We ran mBEEF on a Cl substitutional on Se (Cl$_{Se}$) (6-fold site) in As$_{8}$Se$_{3}$ [R$\bar{3}$m] (substituted fraction x = 1/12) and found that its density of states N(E) averaged over approximately E$_{F}$ ± 0.4 eV is 0.209 states/eV per atom.
When HfN$_{4}$NbTi$_{2}$ [P4mm] is calculated with rev-vdW-DF2, the density of states N(E) averaged over approximately E$_{F}$ ± 0.4 eV is 0.403 states/eV per atom.
When a Pd substitutional on Pt (Pd$_{Pt}$) (next to 4 Pt and 8 W) in PtW [Amm2] (substituted fraction x = 1/18) is calculated with DFT-HSE06, the density of states N(E) averaged over approximately E$_{F}$ ± 0.4 eV is 0.412 states/eV per atom.
We ran rMS-RPBEl on a neutral Sb-on-Rh antisite (Sb$_{Rh}$) (5-fold site) in Ba$_{2}$PdRh$_{3}$Sb$_{4}$ [P$\bar{4}$m2] (30-atom supercell) and found that its density of states N(E) averaged over approximately E$_{F}$ ± 0.4 eV is 0.563 states/eV per atom.